{"formula": "dissociative electron attachment to gas-phase ZrCl(OH) forming OH⁻ and ZrCl", "xc": "ωB97M-V//ωB97X-D3(BJ)", "remark": "not checked against measurements; a ground state's spin is unsure", "thermochemical threshold at 0 K [eV]": 3.96}